DFT results

pristine TiN(100) compared to amorphous Si₃N₄ bearing NH₂ (4.3 nm⁻²) and NH (4.3 nm⁻²), initial uptake of tricarbonyl(trimethylenemethane)ruthenium after the inhibitor trichloro(propyl)silane (100 Pa; a full layer wherever it stays), precursor at 10 Pa by transition-state theory on optB88-vdW//r2SCAN+rVV10 (no better than guessing on published processes) (remark: r2SCAN+rVV10 missed its lab check on sticking probabilities; first steps on ideal surfaces, not a film's selectivity; one patch of a glass that a learned potential made; the slab has a lower form; this approach missed its lab check on selectivity; uptake on Si3N4 is rough; uptake on TiN(100) is rough) → log10 of the uptake rate on TiN(100) over that on Si3N4 (150 °C) 13.9